Crystal, Symmetry, Case, Functional, Remark, Result
BaCuTe2, P4/nmm, -, r2SCAN meta-GGA, -, shear modulus μ 14 GPa; elastic modulus 38 GPa
(301) orthorhombic HfVTc surface, Imma, -, r2SCAN meta-GGA, -, E_surf 3.02 J m⁻²
monoclinic Dy3Er2S6, C2/m, -, r2SCAN meta-GGA, -, formation energy from the elements -2.37 eV per atom
tetragonal Ag2MgSiTe4, I-42m, Sn incorporated on the Te sublattice, "the study of a defect (r2SCAN+rVV10, against HSE06's band edges)", -, mid-gap defect formation energy in the most favourable chemical-potential limit 2.13 eV
rhombohedral BaSeF6, R-3m, -, r2SCAN meta-GGA, -, formation energy from the elements -2.69 eV per atom
orthorhombic La3Rh4P4, Immm, -, r2SCAN meta-GGA, -, bulk modulus B 137 GPa
tetragonal BeAl2SiN4, I-42m, start: r²SCAN, G₀W₀@r2SCAN, -, minimum direct G0W0 band gap (r2SCAN starting point) 5.51 eV; difference between the direct and fundamental band gaps (G0W0 from r2SCAN) 0.00 eV
monoclinic SiSeS, P21/c, Cd incorporated on the Si sublattice, "the study of a defect (r2SCAN+rVV10, against HSE06's band edges, with one trapped carrier's self-interaction removed)", -, mid-gap defect formation energy in the most favourable chemical-potential limit 1.93 eV
trigonal Ti6N, P-31m, -, r2SCAN+rVV10, -, shear modulus μ 79 GPa; elastic modulus 199 GPa
(111) orthorhombic CaIr2B2 surface, Fddd, slab: large, the study of adsorption in HSE06 (starting from r2SCAN's structures), -, E_ads(S) from HSE06 -2.27 eV
(010) orthorhombic FeRh6Ga5 surface, Cmmm, -, RPBE, "on (010), nearest to Rh", DFT-RPBE H2 dissociation barrier starting from the gas-phase molecule 0.15 eV
(10-11) rhombohedral Fe6AlGe surface, R-3m, -, r2SCAN meta-GGA, -, work function Φ 4.24 eV
rhombohedral TbCoSc6I12, R-3, -, r2SCAN+rVV10, -, ρ 5.05 g cm⁻³; signed distance to the hull of all other phases (positive above) -7 meV/atom
(110) tetragonal NiPt8 surface, I4/mmm, -, r2SCAN meta-GGA, -, E_surf 1.96 J m⁻²
hexagonal Hf3Se2, P63/mmc, -, r2SCAN meta-GGA, -, V/N 20.2 Å³/atom
Pb8In15SbO40, Cm, (11-1) surface, r2SCAN meta-GGA, -, E_surf 0.79 J m⁻²